| formula | space group | theory | electronic density of states near the Fermi level (within about 0.4 eV) [states/eV per atom] |
|---|---|---|---|
| Mg6AuAg | P4/mmm | LDA | 0.343 |